{"formula": "initially bare Al(100), after adsorbing 3.1 F per nm²", "case": "reaction F(g) → F(surface), 1.27 nm² cell", "xc": "RPBE//r²SCAN+rVV10", "remark": "r2SCAN+rVV10 missed its lab check; a rebuilt layer, which a real surface needn't reach", "mean reaction energy (from zero up to this coverage) [eV]": -5.11}
{"formula": "rearranged configuration of F-bearing a-Al2O3 after F-for-O substitution (0.9 O nm⁻², 2 F per O)", "case": "reaction O(surface) + F2(g) → 2 F(surface) + 1/2 O2(g), 1.11 nm² cell", "xc": "HSE06//r²SCAN+rVV10", "remark": "not checked against measurements; one patch of a glass that a learned potential made", "mean reaction energy (from zero up to this coverage) [eV]": -4.63}
{"formula": "HF-covered GaAs(110) (2.2 HF/nm², initially bare)", "case": "reaction HF(g) → HF(surface, split or whole), 1.35 nm² cell", "xc": "r²SCAN+rVV10", "remark": "this method missed its lab check on metals", "mean reaction energy (from zero up to this coverage) [eV]": -1.06, "mean reaction energy (from 0.7 per nm² up to this coverage) [eV]": -1.10}
{"formula": "H-passivated Si(110) (one H per top Si atom) in which 2.4 H/nm² have been swapped for Cl", "case": "reaction H(surface) + HCl(g) → Cl(surface) + H2(g), 1.25 nm² cell", "xc": "r²SCAN+rVV10", "remark": "this method missed its lab check on metals", "mean reaction energy (from zero up to this coverage) [eV]": -0.83, "mean reaction energy (from 0.8 per nm² up to this coverage) [eV]": -0.83}
{"formula": "F-adsorbed Cu(111) (θ = 4.6 F/nm², initially adsorbate-free surface)", "case": "reaction 1/2 F2(g) → F(surface), 0.66 nm² cell", "xc": "r²SCAN+rVV10", "remark": "this method missed its lab check", "mean reaction energy (from zero up to this coverage) [eV]": -3.18, "mean reaction energy (from 1.5 per nm² up to this coverage) [eV]": -3.17}
{"formula": "initially bare TiN(100), after adsorbing 11.2 Cl per nm²", "case": "reaction Cl(g) → Cl(surface), 0.71 nm² cell", "xc": "rev-vdW-DF2//r²SCAN+rVV10", "remark": "not checked against measurements; a rebuilt layer, which a real surface needn't reach", "mean reaction energy (from zero up to this coverage) [eV]": -3.20}
{"formula": "rearranged configuration of the OH-covered amorphous InGaZnO4 surface after exchange of 3.4 OH groups per nm² for Cl", "case": "reaction OH(surface) + HCl(g) → Cl(surface) + H2O(g), 1.16 nm² cell", "xc": "rev-vdW-DF2//r²SCAN+rVV10", "remark": "not checked against measurements; a rebuilt layer, which a real surface needn't reach; one patch of a glass that a learned potential made", "mean reaction energy (from zero up to this coverage) [eV]": -0.62, "mean reaction energy (from 1.7 per nm² up to this coverage) [eV]": -0.45}
{"formula": "rearranged form of bare β-Ga2O3(010), after replacing 2.9 O per nm² by 2 F each", "case": "reaction O(surface) + 2 HF(g) → 2 F(surface) + H2O(g), 1.37 nm² cell", "xc": "r²SCAN+rVV10", "remark": "not checked against measurements; a rebuilt layer, which a real surface needn't reach", "mean reaction energy (from zero up to this coverage) [eV]": -2.51, "mean reaction energy (from 0.7 per nm² up to this coverage) [eV]": -2.51}
{"formula": "Si0.5Ge0.5(100)-(2×1):H surface (one H on each dimer atom) with 19.6 O per nm² then adsorbed", "case": "reaction H2O(g) → O(surface) + H2(g), 1.23 nm² cell", "xc": "HSE06//r²SCAN+rVV10", "remark": "r2SCAN+rVV10 missed its lab check on metals; a rebuilt layer, which a real surface needn't reach; one random arrangement of the alloy", "mean reaction energy (from zero up to this coverage) [eV]": -0.96}
{"formula": "MoS2 monolayer with an H adatom density of 2.9 nm⁻²", "case": "reaction 1/2 H2(g) → H(surface), 1.40 nm² cell", "xc": "RPBE//r²SCAN+rVV10", "remark": "not checked against measurements", "mean reaction energy (from zero up to this coverage) [eV]": 1.63, "mean reaction energy (from 1.4 per nm² up to this coverage) [eV]": 1.68}
{"formula": "Br/NiAl(110) with 13.0 Br atoms nm⁻² adsorbed on the originally clean surface", "case": "reaction Br(g) → Br(surface), 0.92 nm² cell", "xc": "rev-vdW-DF2//r²SCAN+rVV10", "remark": "r2SCAN+rVV10 missed its lab check; a rebuilt layer, which a real surface needn't reach", "mean reaction energy (from zero up to this coverage) [eV]": -2.73}
{"formula": "AlN(10-10), with one OH on each top Al and one H on each top N, after replacing 6.5 OH per nm² by Cl", "case": "reaction OH(surface) + HCl(g) → Cl(surface) + H2O(g), 0.93 nm² cell", "xc": "RPBE//r²SCAN+rVV10", "remark": "not checked against measurements; the starting surface has a lower form", "mean reaction energy (from zero up to this coverage) [eV]": 0.04, "mean reaction energy (from 4.3 per nm² up to this coverage) [eV]": 0.18}
{"formula": "O-adsorbed W(110) (θ = 1.2 O/nm², initially adsorbate-free surface)", "case": "reaction 1/2 O2(g) → O(surface), 0.85 nm² cell", "xc": "RPBE//r²SCAN+rVV10", "remark": "r2SCAN+rVV10 missed its lab check", "mean reaction energy (from zero up to this coverage) [eV]": -3.81}
{"formula": "β-Si3N4(0001) with 6.0 OH and 6.0 NH per nm², in which F has replaced 6.0 OH per nm²", "case": "reaction OH(surface) + 1/2 F2(g) → F(surface) + 1/2 O2(g) + 1/2 H2(g), 1.50 nm² cell", "xc": "rev-vdW-DF2//r²SCAN+rVV10", "remark": "not checked against measurements; the starting surface has a lower form", "mean reaction energy (from zero up to this coverage) [eV]": -0.63}
{"formula": "rearranged form of fluorinated wurtzite ZnO(10-10), with F, after replacing 2.2 O per nm² by 2 F each", "case": "reaction O(surface) + F2(g) → 2 F(surface) + 1/2 O2(g), 1.34 nm² cell", "xc": "r²SCAN+rVV10", "remark": "not checked against measurements; a rebuilt layer, which a real surface needn't reach", "mean reaction energy (from zero up to this coverage) [eV]": -4.73}
{"formula": "hydroxylated m-HfO2(-111) with singly coordinated and bridging OH at 2.3 and 2.3 per nm² respectively, after HF adsorption of 0.8 per nm²", "case": "reaction HF(g) → HF(surface, split or whole), 1.31 nm² cell", "xc": "RPA@PBEsol//r²SCAN+rVV10", "remark": "not checked against measurements", "mean reaction energy (from zero up to this coverage) [eV]": -1.85}
{"formula": "α-MoO3(010) following HF adsorption on the bare surface to θ = 0.8 nm⁻²", "case": "reaction HF(g) → HF(surface, split or whole), 1.29 nm² cell", "xc": "RPA@PBEsol//r²SCAN+rVV10", "remark": "not checked against measurements; the slab may be too thin", "mean reaction energy (from zero up to this coverage) [eV]": -0.16}
{"formula": "bixbyite In2O3(111) with 3.4 bridging OH nm⁻², after F substitution of 3.4 OH nm⁻²", "case": "reaction OH(surface) + HF(g) → F(surface) + H2O(g), 1.78 nm² cell", "xc": "RPBE//r²SCAN+rVV10", "remark": "not checked against measurements", "mean reaction energy (from zero up to this coverage) [eV]": -0.37, "mean reaction energy (from 2.3 per nm² up to this coverage) [eV]": -0.24}
{"formula": "hydroxylated MgO(111) with 3.3 of its 13.1 bridging OH groups per nm² replaced by Cl", "case": "reaction OH(surface) + HCl(g) → Cl(surface) + H2O(g), 0.92 nm² cell", "xc": "r²SCAN+rVV10", "remark": "not checked against measurements", "mean reaction energy (from zero up to this coverage) [eV]": -0.22, "mean reaction energy (from 1.1 per nm² up to this coverage) [eV]": -0.13}
{"formula": "H/InP(110) with 8.2 H atoms nm⁻² adsorbed on the originally clean surface", "case": "reaction 1/2 H2(g) → H(surface), 1.47 nm² cell", "xc": "RPBE//r²SCAN+rVV10", "remark": "r2SCAN+rVV10 missed its lab check on metals", "mean reaction energy (from zero up to this coverage) [eV]": -0.09, "mean reaction energy (from 5.4 per nm² up to this coverage) [eV]": -0.09}
{"formula": "GaN(0001) with every outermost Ga singly capped (OH:H2O = 3:1), after adsorptive uptake of 3.8 HF nm⁻²", "case": "reaction HF(g) → HF(surface, split or whole), 1.05 nm² cell", "xc": "RPBE//r²SCAN+rVV10", "remark": "not checked against measurements; a rebuilt layer, which a real surface needn't reach; the polar slab has an unscreened field; the starting surface has a lower form", "mean reaction energy (from zero up to this coverage) [eV]": -0.65, "mean reaction energy (from 1.9 per nm² up to this coverage) [eV]": -0.54}
{"formula": "rearranged hydroxyl-terminated (OH) hexagonal La2O3(0001) slab in which Cl atoms replace 0.8 OH groups per nm²", "case": "reaction OH(surface) + 1/2 Cl2(g) → Cl(surface) + 1/2 O2(g) + 1/2 H2(g), 1.20 nm² cell", "xc": "HSE06//r²SCAN+rVV10", "remark": "not checked against measurements", "mean reaction energy (from zero up to this coverage) [eV]": 0.25}
{"formula": "S-adsorbed Ni(111) (θ = 19.2 S/nm², initially adsorbate-free surface)", "case": "reaction 1/2 S2(g) → S(surface), 0.62 nm² cell", "xc": "rev-vdW-DF2//r²SCAN+rVV10", "remark": "r2SCAN+rVV10 missed its lab check; a rebuilt layer, which a real surface needn't reach; its electronic state is in doubt", "mean reaction energy (from zero up to this coverage) [eV]": -1.88, "mean reaction energy (from 14.4 per nm² up to this coverage) [eV]": -1.50}
{"formula": "initially bare rutile-phase TiO2(110) with O replaced by F (2 F per O) at an areal density of 3.5 O nm⁻²", "case": "reaction O(surface) + F2(g) → 2 F(surface) + 1/2 O2(g), 1.15 nm² cell", "xc": "r²SCAN+rVV10", "remark": "not checked against measurements; sensitive to the slab's thickness", "mean reaction energy (from zero up to this coverage) [eV]": -4.90}